Computed values

1. amorphous SiO2 covered with Si-CH3 at 4.1 per 100 Å², one impact of a neutral 25 eV H atom, along the surface normal, aiming point 0.1 Å from the uppermost Si atom, trajectory missing H 1.7 Å above the top by 1.28 Å and C 0.8 Å above the top by 1.40 Å, 0 K slab, depth d > 0 below the host's highest atom, d < 0 above it: r2SCAN molecular dynamics (remark: the pseudopotentials make the closest collision's repulsion too low; one trajectory, not a mean; a learned potential made the glass) ΔE_pot(t = 52.4 fs) 1.37 eV
2. bare TiN(100) modified by 2:1 O-for-N replacement (11.2/nm²), recoil ejection of Ti from the surface, single trajectory, Ti bonded to 5 O atoms of the slab and 0.44 Å lower than the highest atom, given 11.6 eV of kinetic energy along the outward normal, 0.71 nm² supercell, T = 0 K: r2SCAN molecular dynamics ΔE_pot(t = 8.05 fs) 1.29 eV, ΔE_pot(t = 16.75 fs) 2.67 eV, ΔE_pot(t = 24.8 fs) 3.98 eV, ΔE_pot(t = 36.21 fs) 6.00 eV, ΔE_pot(t = 50.79 fs) 6.90 eV, ΔE_pot(t = 67.63 fs) 8.12 eV
3. Si(111)-H (one H per top Si atom) with Cl substituted for H at 5.2 nm⁻², one impact of a neutral 25 eV Ar atom, normal incidence, aimed 0.1 Å from the highest Si atom, on a line passing 0.10 Å from an H 1.5 Å above the top and 0.10 Å from an Si at the top, slab at 0 K, depths below the host's highest atom, negative above it: r2SCAN molecular dynamics (remark: one trajectory, not a mean) ΔE_pot(t = 1.2 fs) -0.02 eV, ΔE_pot(t = 7.1 fs) 0.08 eV, ΔE_pot(t = 13 fs) 0.97 eV, ΔE_pot(t = 19 fs) 4.81 eV, ΔE_pot(t = 22.2 fs) 7.42 eV, ΔE_pot(t = 26.2 fs) 4.22 eV
4. (2×1)-O phase on Mo(110), with half a monolayer of O in threefold hollow sites, one impact of a neutral 35 eV Ar atom, perpendicular incidence, aimed 0.1 Å off the highest Mo atom, path 1.77 Å from O (1.1 Å above the top) and 1.78 Å from O (1.1 Å above the top), substrate at 0 K, depths from the host's highest atom, positive downward, negative above: r2SCAN molecular dynamics (remark: one trajectory, not a mean) ΔE_pot(t = 33.9 fs) 6.10 eV, ΔE_pot(t = 43.3 fs) 9.17 eV, ΔE_pot(t = 52.4 fs) 12.45 eV, ΔE_pot(t = 61.5 fs) 11.26 eV, ΔE_pot(t = 79.6 fs) 14.67 eV, ΔE_pot(t = 88.6 fs) 15.06 eV
5. monoclinic HfO2(-111), initially bare, with O replaced by 2 Br at 3.1 per nm², recoil ejection of HfBr from the surface, one trajectory at a recoil energy of 27.44 eV, collective outward-normal kick to HfBr including bridging ligands, 4 Hf-O, 1 Hf-Br and 1 Br-Hf surface bonds, Hf 2.50 Å below the highest atom, 1.31 nm² cell, 0 K: r2SCAN molecular dynamics ΔE_pot(t = 101.82 fs) 12.74 eV, ΔE_pot(t = 123.02 fs) 14.90 eV, ΔE_pot(t = 148.61 fs) 16.39 eV, ΔE_pot(t = 177.53 fs) 17.13 eV, ΔE_pot(t = 210.26 fs) 18.48 eV, ΔE_pot(t = 239.96 fs) 18.32 eV